Calculated properties

At the PBEsol level, a single Hf atom adsorbed on Ta(110) (remark: the same calculation in r2SCAN+rVV10 missed its lab check on barriers) shows a hopping diffusion barrier E_hop along the lowest-barrier direction of 0.369 eV.
At the LAK ΔSCF on r2SCAN geometries level, an O atom (of a hydroxyl; neighbours Zn at 1.94 Å (which has 4 O), In at 2.09 Å (5 O); H at 0.972 Å; 0.97 Å from the defect) at interstitial H (charge +1; as a hydroxyl; nearest metals In at 2.6 Å, Ga at 2.7 Å, Zn at 2.7 Å, Zn at 2.8 Å and Ga at 3.0 Å) in a-InGaZnO4 (remark: a learned potential made the glass; without the cell's charged background, about 0.2 eV higher per unit of positive charge) shows a core-electron binding energy shift ΔCEBE of O 1s from the O mean in the defect-free film of 1.20 eV.
At the r2SCAN+rVV10 on rescaled r2SCAN geometries level, one B atom captured by the Ni monovacancy in Ni3Si [Pm-3m] (B next to 8 Ni and 4 Si) (remark: not checked against measurements) shows a binding energy E_b between the vacancy and the B interstitial (zero-point vibrations omitted, positive if binding is favourable) of 1.61 eV and a vacancy trap binding energy for the boron interstitial (attraction positive, r2SCAN ZPVE included) of 1.71 eV.
According to r2SCAN+rVV10, the ligand transfer O* + MoF6 → O-MoF5* + F*, which hands F to a top Zn atom (originally bonded to 3 O) on adsorbate-free wurtzite ZnO(10-10) (1.34 nm² cell) (remark: the saddle may be that of another motion) has a fluorine-zinc distance in the transition-state geometry, for the bond that forms of 2.06 Å, a molybdenum-oxygen distance in the transition-state geometry, for the bond that forms of 1.79 Å, a r(Mo-F) at the TS, bond broken of 3.11 Å and a lower-bound estimate of the imaginary harmonic frequency at the transition state of 43 cm⁻¹.
At the rev-vdW-DF2 level, N in place of one Al atom 2.1 Å below the Al/Ni-terminated NiAl(110) surface (N relaxes off the site) (remark: metastable, as the impurity lies lower away from the site) shows a perpendicular height of nitrogen measured from the outermost atoms of the clean surface of -0.93 Å, an off-center displacement of N of 1.61 Å, a N–Ni nearest-neighbour distance of 1.86 Å, a N–Al nearest-neighbour distance of 1.88 Å, a partial charge on N from Bader analysis of -1.39 e and a largest atomic displacement in the host lattice of 0.55 Å.
According to rev-vdW-DF2, surface decomposition of CH2NH2* to CH2NH* + H* on the Si termination of tetragonal-phase MoSi2(112) (remark: the surface itself rearranges) has a stretched N-H bond length in the TS geometry (bond breaking) of 1.48 Å, a transition-state imaginary-mode wavenumber with immobile slab atoms, sign dropped of 1237 cm⁻¹, a net atomic Bader charges summed over the adsorbate in the transition state of -1.19 e and an E_ZPE(TS) − E_ZPE(IS) of -0.21 eV.
At the r2SCAN+rVV10 level, single Fe atom on unsupported 1H-phase WS2 monolayer with a W vacancy and three of the S atoms bonded to it also missing, cut from the upper face (where it lands from above) (remark: this method missed its lab check) shows an atom height above the monolayer mid-plane of -0.22 Å.
According to PBE0-D3(BJ) on r2SCAN+rVV10 geometries, the reaction Si-Si + H2O → Si-OH + H-Si of one molecule with one Si-Si bond in hydrogenated amorphous silicon carbide (a-SiC:H, 42 at.% H, Si40C44H60 cell) (at one 2.39 Å bond picked for a low transition state, with the attacked Si bonded to 2 C and 2 Si, and the leaving Si to 1 H, 2 C and 1 Si at angles of 98°, 116° and 116° to the bond) (remark: not checked against measurements; the glass is a bond-switching model) has a pre-reaction complex (PRC) formation energy from the free gas molecule and the empty glass host of -0.18 eV.
At the rev-vdW-DF2//r2SCAN+rVV10 level, the reaction Al (second layer) + Si (top layer) → Al (top layer) + Si (second layer) (direct exchange between the top two layers; the two bonded atoms swap places directly, with no adatom or vacancy to help) on clean Si(001)-2×1, strained by −3.0% in its plane (2.22 nm² cell) (remark: not checked against measurements; its electronic state is in doubt; the reference surface relaxed to a lower form) shows an activation energy barrier (E_a) of 0.90 eV and a reverse reaction barrier measured from an intermediate of 1.44 eV.
At the r2SCAN ΔSCF on r2SCAN+rVV10 geometries level, a C atom (in a molecule with no bond to the surface; bonded to 3 H and C; one of 3 alike) of intact adsorbed (3-aminopropyl)triethoxysilane on α-cristobalite SiO2(101) surface with 4.9 single silanol groups per nm² (coverage 0.61 per nm²) (remark: not checked against measurements) shows a core-level C 1s binding-energy shift (relative to C bonded to 3 H and C in gaseous APTES) of -0.07 eV, an initial-state part of the C 1s shift (relative to C bonded to 3 H and C in gaseous APTES) of 0.62 eV and a final-state (screening) part of the C 1s shift (relative to C bonded to 3 H and C in gaseous APTES) of -0.69 eV.
According to HSE06, the H_i-C_Al associate in α-Al2O3 [R-3c] (charge -1, spin 1/2, about C1 symmetry, nucleus: O with 3 Al at 1.75 to 1.83 Å, 2.31 Å from the atom with the most spin) (remark: this charge is never the stable one) has a ¹⁷O isotropic hyperfine coupling constant of -41.8 MHz, an anisotropic ¹⁷O hyperfine coupling constant b (A∥ = a + 2b) of -10.5 MHz, a nuclear quadrupole coupling constant of ¹⁷O of 3.56 MHz, a quadrupolar asymmetry parameter η_Q of 0.58, a local spin population from Voronoi analysis of 0.060 electrons and a local s-channel spin population (PAW-sphere projection) of 0.005 electrons.
According to HSE06 (relaxed in HSE06), an interstitial O2 molecule in amorphous In-Zn oxide (In:Zn = 1:1) (remark: a learned potential made the glass; not checked against measurements, and a related check on crystals missed) has a standard deviation σ of the (0/-2) transition energy level over sites adjoining voids of 0.33 eV and a standard deviation σ of the (-1/-2) transition energy level over sites adjoining voids of 0.30 eV.
According to r2SCAN+rVV10 on rescaled PBEsol geometries, the silver impurity atom on the (110) facet of Mo [Im-3m] (unreconstructed, with the step along [1-11], on the vicinal (5 4 -1) surface with terraces 11.5 Å wide, one Ag per 8.1 Å of step, relative to Ag in place of a top-layer Mo atom in the terrace's middle) (remark: not checked against measurements) has a substitutional site energy at a step-edge Mo position of -0.37 eV, a site energy E_site of an impurity substituting for an outermost-layer Mo atom at the bottom of the step of 0.88 eV, a relative energy of the step-bound adatom configuration (additional Mo atom taken at the bulk energy per atom) of -0.54 eV and a relative energy of the adatom-on-terrace configuration (additional Mo atom taken at the bulk energy per atom) of -0.11 eV.
At the PBE0-D3(BJ)//ωB97X-D3(BJ) level, the gas-phase dissociation ZrMe2 → ZrMe + CH3 (remark: not checked against measurements; a ground state's spin is unsure) shows a bond dissociation energy at 0 K of 3.07 eV.
According to transition-state theory on rev-vdW-DF2//r2SCAN+rVV10, HfCl4 adsorbed on a full inhibitor layer of CF3COOH (bound by CF3COOH + OH* → C2O2F3* + H2O; 4.2 per nm²), less one molecule per cell, on amorphous HfO2 with 6.7×10¹⁴ OH/cm² (1.19 nm² cell, gas at 10 Pa) (remark: not checked against measurements; one patch of a glass that a learned potential made; with estimated vibrations) has a log₁₀ of the equilibrium fractional surface coverage of the undissociated molecule at 250 °C, reactions excluded of -9.2.
According to harmonic transition-state theory on r2SCAN+rVV10//rev-vdW-DF2, the reaction Ir(MeCp)(chd)* + O* → Ir(cyclo[CH2CHCHCHCHCH])(MeCp)* + OH* on Ir(211) (chd: 1,3-cyclohexadiene) (remark: the same calculation in rev-vdW-DF2 missed its lab check on barriers; a much lower path may exist) has a 200 °C forward rate constant per site at unit coverages, log10(k/s⁻¹) of -5.8, a 300 °C forward rate constant per site at unit coverages, log10(k/s⁻¹) of -2.6 and a 400 °C forward rate constant per site at unit coverages, log10(k/s⁻¹) of -0.4.
At the scalar-relativistic r2SCAN level, an isolated pair of neutral Sc and Os atoms (lowest electronic state found, classical scattering by the repulsive part of the potential, Os striking Sc at rest, by laboratory energy) (remark: not checked against measurements) shows a nuclear stopping cross-section S_n(E) at E = 523 eV of 639 eV Å², a nuclear stopping cross-section S_n(E) at E = 1569 eV of 1270 eV Å², a nuclear stopping cross-section S_n(E) at E = 5231 eV of 2420 eV Å² and a nuclear stopping cross-section S_n(E) at E = 15694 eV of 3880 eV Å².
According to rev-vdW-DF2, the N atom adsorbed on H-terminated Ru(0001) (one H per fcc hollow) (coverage 0.99 per nm², reacted: NH (with H from the surface, on Ru)) (remark: not checked against measurements; other products may be lower) has a reactive adsorption energy from the gas (negative if exothermic) of -5.71 eV.
According to CCSD(T)//ωB97X-D3(BJ), the vapor-phase oxidative addition (OA) step CuI + NH3 → CuH(NH2)I (remark: the same calculation in ωB97M-V missed its lab check on transition metals' reaction enthalpies; a large T1 diagnostic; a species has a lower, rearranged form; a species is a high-lying triplet, not what would really form) has an enthalpy change from reactants to products at 298 K of 217.7 kJ/mol.
According to RPBE//r2SCAN+rVV10, the removal of one surface atom as NH3(g) on surface formed by adsorbing HCl on bare AlN(10-10) at an areal density of 4.3 nm⁻² (0.93 nm² cell) (remark: not checked against measurements; an upper bound) has an energy of removal at the most favourable site found, using surface ligands where any are needed of 5.13 eV.
According to rev-vdW-DF2//r2SCAN+rVV10, MoO2Cl2 adsorbed on a freestanding MoS2 monolayer with one S vacancy per 16 top-layer S sites (coverage 0.72 per nm², reacted: split into MoOCl2 (on S) and O (on Mo), 1 Mo-O bond opened) (remark: not checked against measurements; other products may be lower) has a reactive adsorption energy from the gas (negative if exothermic) of -1.16 eV.
According to r2SCAN, polar orthorhombic (Pca21) Hf0.5Zr0.5O2 ((111) film at -2% biaxial strain, one quasi-random Hf16Zr16O64 cell) (remark: not checked against measurements) has an a-axis lattice parameter of 5.216 Å, a b-axis length of 5.017 Å and a cell parameter c of 5.047 Å.
According to B3LYP-D4/C-PCM with no outer waters, aqueous [AuBr2(H2O)2]⁺ (square planar, singlet) has a bond distance d(O–H) for the H with the most positive atomic charge of 0.978 Å, an E_ZPE of 139.5 kJ/mol and a coordination number of the Au center of 4.
At the r2SCAN ΔSCF on r2SCAN+rVV10 geometries level, a C atom (in C2H6Si; bonded to 3 H and Si; one of 2 alike) of reacted SiMe3Cl (split into C2H6Si (on Ru), CH3 (on Ru) and Cl (on Al and Ru)) on clean (110)-oriented RuAl surface (coverage 1.00 per nm²) (remark: not checked against measurements; other products may be lower) shows a C 1s core-level shift relative to C bonded to 3 H and Si in gas-phase SiMe3Cl (adsorbate-free surface's work function added) of -1.92 eV, an initial-state part of the C 1s shift (relative to C bonded to 3 H and Si in gaseous SiMe3Cl, after adding the adsorbate-free surface's work function) of 0.32 eV and a final-state (screening) part of the C 1s shift (relative to C bonded to 3 H and Si in gaseous SiMe3Cl, after adding the adsorbate-free surface's work function) of -2.24 eV.
At the rev-vdW-DF2 level, the band of the symmetric B-H stretch of BH2 bonded to two Ge (one mode per cell) at the reacting site after the step B2H6(g) → BH3* + BH3(g) (at the two atoms of one dimer (bare Ge and bare Ge)) on otherwise H-covered Si(001)-2×1, with its top layer of Ge (2.4 nm² cell) (remark: not checked against measurements; the product may have lower forms) shows an integrated IR absorption intensity per cell, polarised along the surface normal of 21 km/mol.
According to r2SCAN+rVV10, Ta(NMe2)5 adsorbed on bare Cu(111) (coverage 0.67 per nm², intact) has a slab deformation energy of 0.00 eV, an adsorbate contribution to the deformation energy of 0.10 eV, an interaction energy of the deformed adsorbate and surface of -1.33 eV and a nonlocal correlation contribution to the adsorption energy (dispersion) of -0.86 eV.
At the optB88-vdW//rev-vdW-DF2 level, TiCl4(ads) + AlH2(ads) → AlH2Cl(ads) + TiCl3(ads) on Al-terminated γ-TiAl(110) (remark: this method puts whole depositions too far uphill; a bond is so stretched that an adsorbate may be little more than its pieces) shows a Δ_rE for separately adsorbed species of 0.03 eV.
At the B3LYP-D4/C-PCM level, the second intermediate in the aqueous cleavage of the B-O bond of B(OH)2-OSi(OH)3 (a cluster model of borosilicate glass) by acid hydrolysis with H3O⁺ (1 further explicit water, etchant at 1 mol/L, associative path; at this point: adduct) shows an interatomic distance r(B-O) for the bond to the departing group of 1.555 Å.
At the scalar-relativistic LDA level, an isolated pair of neutral P and Ag atoms (lowest electronic state found, relative to the separate atoms) (remark: not checked against measurements) shows a pair interaction energy at an interatomic distance of 1.2 Å of 38.58 eV, a pair interaction energy at an interatomic distance of 1.3 Å of 23.74 eV, a pair interaction energy at an interatomic distance of 1.4 Å of 14.23 eV, a pair interaction energy at an interatomic distance of 1.5 Å of 8.022 eV, a pair interaction energy at an interatomic distance of 1.6 Å of 3.943 eV and a pair interaction energy at an interatomic distance of 1.8 Å of -0.421 eV.
At the r2SCAN+rVV10 level, a silicon dangling bond with two O back-bonds and one Si back-bond near the SiO2/Si(110) interface (1.4 Å into the amorphous SiO2 from interface 1, total charge 0, reaction: Si• + HCl → Si-Cl + H) (remark: one path at one site in one model; not checked against measurements) shows an E_IS relative to neutral DB + HCl(g) of 0.10 eV, an energy of the transition state with respect to the neutral dangling bond plus free HCl of 0.70 eV, an energy of the final state with respect to the neutral dangling bond plus free HCl of 0.07 eV and a reaction energy from isolated reactants to isolated products of 0.17 eV.
At the PBEsol level, (Mg, Si)-codoped w-AlN with Mg on 8.33% and Si on 8.33% of cation sites ((0001) film at +1% biaxial strain, one quasi-random Al40Mg4Si4N48 cell, single domain) (remark: not checked against measurements) shows an elastic stiffness constant C11 of 345 GPa, an elastic stiffness constant C12 of 119 GPa, an elastic stiffness constant C13 of 104 GPa, an elastic stiffness constant C33 of 306 GPa and an elastic stiffness constant C44 of 110 GPa.
At the ωB97M-V/SMD//B3LYP-D4 with 12 explicit outer waters and a learned potential's vibrations level, the aqueous conversion of [Ti(C8H5O4)(OH)3(H2O)2] (octahedral, singlet, ligand bound by 1 carboxyl O, protonated at carboxyl O) to [Ti(C8H5O4)(OH)3(H2O)] (octahedral, singlet, ligand bound by 2 carboxyl O, protonated at carboxyl O) (balanced by liquid water; ligand, in any protonation state: phthalate) (remark: not checked against measurements; unsure by about 10 kJ/mol) shows a standard free energy change ΔG° at 25 °C of 11.0 kJ/mol.